Simulation summary

compound; space group; case; theory; remark; result
BaPdAg2; R-3m, rhombohedral; (10-10)-oriented surface, d_slab = 8.0 Å; rev-vdW-DF2; doubtful: it includes the strain energy of another functional's geometry; specific surface energy 0.8 J/m²
Ta2VN3; P-6m2, hexagonal; neutral B interstitial (B_{i}), relative to the pure elements, supercell of 24 atoms; r2SCAN meta-GGA; -; E_f 5.7 eV
CaZnSe2; Cmmm, orthorhombic; -; PET-OMAD-S (machine-learned potential); -; highest Γ-point phonon frequency of the simulation cell 244.2 cm⁻¹
Fe2Pt2Ni5; C2/m; (001) surface, 12.5 Å film; r2SCAN meta-GGA; -; specific surface energy 1.7 J/m²
Sc4Pd2AuGa; R-3m, rhombohedral; (10-10)-oriented surface, d_slab = 4.0 Å; r2SCAN meta-GGA; -; work function Φ 3.3 eV
InAl3As4; P3m1; (11-20) surface, 4.1 Å film; r2SCAN meta-GGA; -; electron affinity (EA) 3.6 eV
Ba3Sn2O7; I4/mmm, tetragonal; Bi incorporated on the Sn sublattice (BiSn), sublattice concentration 1/4; HSE06 hybrid DFT; -; computed electronic gap between occupied and empty levels 0.000 eV
U2Pt2In; P4/mbm, tetragonal; Cd incorporated on the In sublattice (CdIn), 16.7% Cd-doped; HSE06 hybrid DFT; not the ground state; "mean density of states in a window of roughly ±0.4 eV centred on EF 0.542 states/eV per atom; spin polarisation near the Fermi level 3.33 %; M_tot per cell 27.06 Bohr magnetons; maximum local spin moment 1.980 Bohr magnetons"
PbCd2SeTe2; Cm, monoclinic; (010)-oriented surface, d_slab = 4.5 Å; HSE12s; -; IP 5.7 eV
V3CoNi2; P4/mmm; (110) surface, 8.9 Å film; GGA-PBEsol; -; work function Φ 4.5 eV
Y6ScGaN8; R-3m; -; r2SCAN meta-GGA; -; "lattice parameter a 3.389 Å; lattice parameter c 65.48 Å"
SrHfCu4Al2; P-6m2; Au substituting for Cu (7-fold site), 1 in 16; GGA-PBEsol; -; mean density of states in a window of roughly ±0.4 eV centred on EF 0.463 states/eV per atom